Calculated properties

Compound  Symmetry  Case  Theory  Remark  Calculated band gap E_g [eV]  experiment
ScTe2Sb3Se  R3m  -  DFT-PBE  -  0.00  -
Mn2CoAgSb2  R3m  -  DFT-PBEsol  -  0.00  -
BaFCl  #129  biaxial ε_∥ = +1.5%, (001) plane  DFT-r2SCAN  -  6.02  -
tetragonal perovskite barium titanate  -  under uniaxial strain of -1% in the [001] direction  DFT-PBEsol  -  1.80  unstrained BaTiO3 (tetragonal, P4mm): band gap 3.2 eV (approximate)
NbNi9Al2  P4/mmm  -  PW91  -  0.00  -
platinum disulfide  -  two-dimensional (2D) nanosheet, isotropic in-plane strain of +4.8%  DFT (LDA)  -  1.38  -
ordered Ge₀.₃₇₅Si₀.₆₂₅  #38  biaxial ε_∥ = +2%, (100) plane  DFT-PBEsol  doubtful: the gap is so narrow that the bands may be crossed or inverted  0.12  -
Sr₂H₂ClBr  #99  shear strain of +6.75% between the [110] and [001] directions  rev-vdW-DF2  -  3.91  -